Simulation summary

transition-state theory on HSE06-D3(BJ)//r²SCAN+rVV10 run on amorphous SiO₂ with 4.1 OH/nm², reaction O-H* + RuO4 → O-RuO3(OH)*, 10 Pa gas pressure, 1.45 nm² cell (remark: r2SCAN+rVV10 missed its lab check on sticking probabilities; its electronic state is in doubt; one patch of a glass that a learned potential made; the product can fall back, so it assumes a further step that takes 1 s; the slab has a lower form) finished: log10(r_net / s⁻¹) per site at 150 °C, competing reactions neglected = -20.7, log10(r_net / s⁻¹) per site at 250 °C, competing reactions neglected = -19.1, log10(r_net / s⁻¹) per site at 350 °C, competing reactions neglected = -17.9, log10(r_net / s⁻¹) per site at 450 °C, competing reactions neglected = -17.1
transition-state theory on optB88-vdW//r²SCAN+rVV10 run on bare tungsten(110), reaction HfCp(NMe2)3 → C11H22HfN3* + H* (by C-H scission; HfCp(NMe2)3 = (cyclopentadienyl)tris(dimethylamido)hafnium) at a full inhibitor layer of HCOOH (bound by HCOOH → CHO2* + ½ H2; 7.4 per nm²), 10 Pa gas pressure, 1.48 nm² cell (remark: not checked against measurements; assumes that the H is carried off; the inhibitors move aside, over an unknown barrier; with estimated vibrations) finished: log10(r_net / s⁻¹) per site at 150 °C, competing reactions neglected = -8.7, log10(r_net / s⁻¹) per site at 250 °C, competing reactions neglected = -8.4, log10(r_net / s⁻¹) per site at 350 °C, competing reactions neglected = -8.2
transition-state theory on HSE06-D3(BJ)//r²SCAN+rVV10 run on non-crystalline Si₃N₄ with 4.3 surface NH₂ and 4.3 surface NH per square nanometer, reaction RuO4 → RuO4* (in which the surface's Si-N bond parts) at a full inhibitor layer of benzenethiol (bound by PhSH + NH2* → C6H5S* + NH3; 3.4 per nm²), less one molecule per cell,, 10 Pa gas pressure, 1.16 nm² cell (remark: not checked against measurements; a higher saddle may lie on the way; from a constrained structure, not a true saddle; its edge-sharing tetrahedra may be unusually reactive; one patch of a glass that a learned potential made; other bonds change too; the product can fall back, so it assumes a further step that takes 1 s; the slab has a lower form; with estimated vibrations) finished: log10(r_net / s⁻¹) per site at 150 °C, competing reactions neglected = -18.7, log10(r_net / s⁻¹) per site at 250 °C, competing reactions neglected = -15.0, log10(r_net / s⁻¹) per site at 350 °C, competing reactions neglected = -12.5
transition-state theory on HSE06-D3(BJ)//r²SCAN+rVV10 run on amorphous InGaZnO₄ with 6.9 OH/nm², reaction [C4H9S]* + Ru(EtCp)2 → EtCp* + [C4H9S]Ru(EtCp) (Ru(EtCp)2 = bis(ethylcyclopentadienyl)ruthenium) at a full inhibitor layer of butanethiol (bound by BuSH + OH* → C4H9S* + H2O; 5.2 per nm²), less one molecule per cell,, 10 Pa gas pressure, 1.16 nm² cell (remark: not checked against measurements; a lower path may exist; from a constrained structure, not a true saddle; one patch of a glass that a learned potential made; the final products' energy is unknown; the slab has a lower form; with estimated vibrations) finished: log10(r_net / s⁻¹) per site at 150 °C, competing reactions neglected = -54.2, log10(r_net / s⁻¹) per site at 250 °C, competing reactions neglected = -44.1, log10(r_net / s⁻¹) per site at 350 °C, competing reactions neglected = -37.3
transition-state theory on optB88-vdW//r²SCAN+rVV10 run on Cu₂O(100) with 5.6 bridging OH/nm² (model of native copper oxide), reaction Ru(tmm)(CO)3 → Ru(tmm)(CO)2* + CO (Ru(tmm)(CO)3 = tricarbonyl(trimethylenemethane)ruthenium) at a full inhibitor layer of bis(dimethylamino)dimethylsilane (bound by SiMe2(NMe2)2 + H* → SiC4H12N* + C2H7N; 1.4 per nm²), less one molecule per cell,, 10 Pa gas pressure, 1.43 nm² cell (remark: not checked against measurements; an unconfirmed saddle; with estimated vibrations) finished: log10(r_net / s⁻¹) per site at 150 °C, competing reactions neglected = -6.9, log10(r_net / s⁻¹) per site at 250 °C, competing reactions neglected = -5.7, log10(r_net / s⁻¹) per site at 350 °C, competing reactions neglected = -4.9
transition-state theory on optB88-vdW//r²SCAN+rVV10 run on amorphous Al₂O₃ with 7.2 OH/nm², reaction O-H* + InMe3 → O-InMe2* + CH4 (InMe3 = trimethylindium), 10 Pa gas pressure, 1.11 nm² cell (remark: r2SCAN+rVV10 missed its lab check on sticking probabilities; includes a surface proton's move; one patch of a glass that a learned potential made; the slab has a lower form; with estimated vibrations) finished: log10(r_net / s⁻¹) per site at 150 °C, competing reactions neglected = 4.3, log10(r_net / s⁻¹) per site at 250 °C, competing reactions neglected = 4.3, log10(r_net / s⁻¹) per site at 350 °C, competing reactions neglected = 4.2, log10(r_net / s⁻¹) per site at 450 °C, competing reactions neglected = 4.2
transition-state theory on r²SCAN+rVV10 run on bare molybdenum(110), reaction [S]* + Mo(CO)6 → [S]Mo(CO)5* + CO at a full inhibitor layer of hexanethiol (bound by HexSH → C6H13* + S* + ½ H2; 2.6 per nm²), 10 Pa gas pressure, 1.54 nm² cell (remark: not checked against measurements; an unconfirmed saddle; the separated products may be too high; with estimated vibrations) finished: log10(r_net / s⁻¹) per site at 150 °C, competing reactions neglected = -7.0, log10(r_net / s⁻¹) per site at 250 °C, competing reactions neglected = -6.1, log10(r_net / s⁻¹) per site at 350 °C, competing reactions neglected = -5.4
transition-state theory on r²SCAN+rVV10 run on AlN(0001) fully covered by NH₂ and NH₃ in a 3:1 ratio, one per top Al site, reaction N-H* + MoCp2H2 → N-MoH2(C5H5)* + CpH (MoCp2H2 = bis(cyclopentadienyl)dihydridomolybdenum), 10 Pa gas pressure, 1.00 nm² cell (remark: this method missed its lab check on sticking probabilities; other bonds change too; the polar slab has an unscreened field) finished: log10(r_net / s⁻¹) per site at 150 °C, competing reactions neglected = -31.2, log10(r_net / s⁻¹) per site at 250 °C, competing reactions neglected = -25.3, log10(r_net / s⁻¹) per site at 350 °C, competing reactions neglected = -21.3, log10(r_net / s⁻¹) per site at 450 °C, competing reactions neglected = -18.4
transition-state theory on rev-vdW-DF2//r²SCAN+rVV10 run on bare ruthenium(0001), reaction HfCp(NMe2)3 → C11H22HfN3* + H* (by C-H scission; HfCp(NMe2)3 = (cyclopentadienyl)tris(dimethylamido)hafnium) at a full inhibitor layer of iodoethane (bound by EtI → C2H4* + I* + ½ H2; 2.5 per nm²), less one molecule per cell,, 10 Pa gas pressure, 1.57 nm² cell (remark: not checked against measurements; assumes that the H is carried off; with estimated vibrations) finished: log10(r_net / s⁻¹) per site at 150 °C, competing reactions neglected = 1.7, log10(r_net / s⁻¹) per site at 250 °C, competing reactions neglected = 2.2, log10(r_net / s⁻¹) per site at 350 °C, competing reactions neglected = 0.8
transition-state theory on r²SCAN+rVV10 run on amorphous Ta₂O₅ with 4.7 OH/nm², reaction O-H* + Ru(C6H6)(chd) → O-Ru(chd)(C6H6·H)* (Ru(C6H6)(chd) = (benzene)(1,3-cyclohexadiene)ruthenium), 10 Pa gas pressure, 1.27 nm² cell (remark: this method missed its lab check on sticking probabilities; a lower path may exist; one patch of a glass that a learned potential made; the product can fall back, so it assumes a further step that takes 1 s; the slab has a lower form; with estimated vibrations) finished: log10(r_net / s⁻¹) per site at 150 °C, competing reactions neglected = -9.7, log10(r_net / s⁻¹) per site at 250 °C, competing reactions neglected = -10.6, log10(r_net / s⁻¹) per site at 350 °C, competing reactions neglected = -11.3, log10(r_net / s⁻¹) per site at 450 °C, competing reactions neglected = -11.8
transition-state theory on HSE06-D3(BJ)//r²SCAN+rVV10 run on surface-hydroxylated (-111)-oriented monoclinic HfO₂ carrying 2.3 terminally bound and 2.3 bridged OH per nm², reaction Hf(NMe2)4 → HfC6H18N3* + C2H6N(H)* (in which the surface's O-H bond parts, with what it took from the surface in brackets; Hf(NMe2)4 = tetrakis(dimethylamido)hafnium), 10 Pa gas pressure, 1.31 nm² cell (remark: r2SCAN+rVV10 missed its lab check on sticking probabilities; with estimated vibrations) finished: log10(r_net / s⁻¹) per site at 150 °C, competing reactions neglected = -0.1, log10(r_net / s⁻¹) per site at 250 °C, competing reactions neglected = 2.4, log10(r_net / s⁻¹) per site at 350 °C, competing reactions neglected = 3.7, log10(r_net / s⁻¹) per site at 450 °C, competing reactions neglected = 3.9
transition-state theory on ωB97M-V//r²SCAN+rVV10 run on Si(100)-(2×1), with one H on each dimer atom, reaction Si-H* + AcOH → Si-OAc* + H2 (AcOH = acetic acid), 1.18 nm² cell, gas at 10 Pa (remark: r2SCAN+rVV10 missed its lab check on sticking probabilities) finished: log10(r_net / s⁻¹) per site at 150 °C, competing reactions neglected = -11.1, log10(r_net / s⁻¹) per site at 250 °C, competing reactions neglected = -8.9, log10(r_net / s⁻¹) per site at 350 °C, competing reactions neglected = -7.4, log10(r_net / s⁻¹) per site at 450 °C, competing reactions neglected = -6.3
transition-state theory on rev-vdW-DF2//r²SCAN+rVV10 run on Ge(100)-(2×1), with one H on each dimer atom, reaction Ge2H6 → GeH2(GeH3)* + H*, 1.28 nm² cell, gas at 10 Pa (remark: this method missed its lab check on sticking probabilities; with estimated vibrations) finished: log10(r_net / s⁻¹) per site at 150 °C, competing reactions neglected = -14.8, log10(r_net / s⁻¹) per site at 250 °C, competing reactions neglected = -11.7, log10(r_net / s⁻¹) per site at 350 °C, competing reactions neglected = -9.7, log10(r_net / s⁻¹) per site at 450 °C, competing reactions neglected = -9.2
transition-state theory on rev-vdW-DF2//r²SCAN+rVV10 run on H/O/TiN(111) with a full O layer on the next-layer N sites and an H:O ratio of 1:3, H sitting on O, reaction O-H* + TiCl4 → O-TiCl3* + HCl, 10 Pa gas pressure, 0.93 nm² cell (remark: this method missed its lab check on sticking probabilities; a structure isn't fully relaxed) finished: log10(r_net / s⁻¹) per site at 150 °C, competing reactions neglected = 3.0, log10(r_net / s⁻¹) per site at 250 °C, competing reactions neglected = 2.4, log10(r_net / s⁻¹) per site at 350 °C, competing reactions neglected = 2.1, log10(r_net / s⁻¹) per site at 450 °C, competing reactions neglected = 1.8
transition-state theory on r²SCAN+rVV10 run on bare platinum(111), reaction Mo(MeCp)(CO)2(NO) → C8H6MoNO3* + H* (by C-H scission; Mo(MeCp)(CO)2(NO) = dicarbonyl(methylcyclopentadienyl)(nitrosyl)molybdenum), 10 Pa gas pressure, 1.07 nm² cell (remark: this method missed its lab check on sticking probabilities; assumes that the H is carried off; its electronic state is in doubt; with estimated vibrations) finished: log10(r_net / s⁻¹) per site at 150 °C, competing reactions neglected = 3.8, log10(r_net / s⁻¹) per site at 250 °C, competing reactions neglected = 4.1, log10(r_net / s⁻¹) per site at 350 °C, competing reactions neglected = 4.1, log10(r_net / s⁻¹) per site at 450 °C, competing reactions neglected = 4.1
transition-state theory on r²SCAN+rVV10 run on bare copper(111), reaction RuO4 → RuO4* (between the inhibitors) at a full inhibitor layer of butanoic acid (bound by nPrCOOH → C4H7O2* + ½ H2; 6.1 per nm²), less one molecule per cell,, 10 Pa gas pressure, 1.48 nm² cell (remark: not checked against measurements; from a constrained structure, not a true saddle; the adsorbed precursor is ionized, so this holds only at about one per cell; the inhibitors move aside, over an unknown barrier; the top may be a constrained point on the way into the layer; with estimated vibrations) finished: log10(r_net / s⁻¹) per site at 150 °C, competing reactions neglected = 4.3, log10(r_net / s⁻¹) per site at 250 °C, competing reactions neglected = 4.3, log10(r_net / s⁻¹) per site at 350 °C, competing reactions neglected = 4.2